Simulation summary

Within r2SCAN meta-GGA, RbNaTiO3 [Cmcm] is found to have a net spin moment of 0.00 μB per atom.